| formula | space group | system | method | remark | result |
|---|---|---|---|---|---|
| Sn₆InCuAu₄ | R3 | neutral Au vacancy defect (site 4 of 4), 24-atom cell | r2SCAN | - | density of states within about 0.4 eV of the Fermi energy 0.387 states/eV per atom |
| Fe₂BaH₆ | P6/mmm | (10-11) surface, 9.2 Å film | r2SCAN+rVV10 | doubtful: it includes the strain energy of another functional's geometry | surface formation energy 0.80 J/m² |
| RuMgO₄ | - | (001) slab, about 10 Å thick (on the ordered crystal's own axes), with Se for the outermost O | PBEsol | - | net magnetic moment μ 0.06 Bohr magnetons per atom |
| ZnIr₂Hf | Fm-3m | - | r2SCAN+SOC | doubtful | density of states within about 0.4 eV of the Fermi energy 0.156 states/eV per atom |